* a shorted capacitor of tetragonal (P4mm) PbTiO3 (001) between Pt(001) electrodes, 17 cation planes thick, ending in PbO, fcc Pt strained to fit the film, abrupt single-domain model, with Ca in place of all the outermost cations at its top interface, polarized away from the top interface, at the interface that the polarization points toward: r2SCAN+rVV10 (remark: not checked against measurements) areal density of contacts between lead in the film and platinum in the electrode 6.6 per nm², min. contact length (film Pb to electrode Pt) 2.67 Å, avg. contact length, film Pb to electrode Pt 2.67 Å